Computed values

Formula  Symmetry  Method  Remark  Result  expt.
BaMg4Hg5  R-3m  r2SCAN+rVV10  -  E_form -0.34 eV/atom  -
gamma-Ge₃N₄  -  r2SCAN with independent particles and HSE06's gap, where absorption reaches 1 per μm  by direct transitions alone, 0.51 eV above the indirect gap  photon energy at which the absorption coefficient reaches 1 μm⁻¹ 3.95 eV  -
Pt₂CuAu  R-3m  phonons alone in PBEsol, at 300 K  -  electron MFP at 300 K 24.9 nm  -
KZn(SO₄)Cl  P-1  DFT-r2SCAN  -  atomic volume 20.1 Å^3/atom  -
SrO₂  I4/mmm  DFT-r2SCAN  -  density ρ 4.76 g/cm^3; energy above the lowest-energy combination of other phases 9 meV atom⁻¹; cohesive energy 4.58 eV/atom  density = 4.78 g/cm³
Sc3S4  Pm-3m  r2SCAN+rVV10  -  net magnetization 0.00 μB per atom  -
ReIrAs₄  P2₁2₁2  DFT-r2SCAN  -  density ρ 10.82 g/cm^3; energy above the lowest-energy combination of other phases 53 meV atom⁻¹; cohesive energy 4.66 eV/atom; N(EF) 0.13 per eV per atom  -
half-Heusler TiNiSi  -  DFT-r2SCAN  -  pressure coefficient dν/dP of the highest optical mode at Γ 3.47 cm⁻¹ per GPa; mode Grüneisen parameter γi for the highest zone-centre optical mode 1.73; pressure derivative of the highest Raman-active phonon frequency 3.47 cm⁻¹ per GPa; min. mode Gruneisen parameter at Γ (wavenumbers over 50 cm⁻¹) 1.68; bulk modulus from hydrostatic compression 171 GPa; highest zone-centre vibrational wavenumber excluding the longitudinal-optical (LO) shift 342 cm-1  -